Formula  Symmetry  Functional  Remark  Formation energy per atom [eV/atom]
Ti4Co  Ibam  MACE-MPA-0 (machine-learned potential)  -  -0.1
Co3 Mn1 Pd2  #12  MACE-MPA-0 (machine-learned potential)  -  0.1
Al5 B2 N8 Y1  #156  HSE06  -  -1.1
Cu1 Pt2 Ta1  #123  mBEEF  -  -0.5
Ir2Co2PtAl5  C2/m  r2SCAN  doubtful: it includes the strain energy of another functional's geometry  -0.8
Al2 Ca1 Sb1  #123  r2SCAN  -  -0.2
C8H21NO4Te  #2  r2SCAN+D3(BJ)  doubtful: it includes the strain energy of another functional's geometry  -0.4
Hf1 O8 Zr3  #166  PBEsol  -  -3.5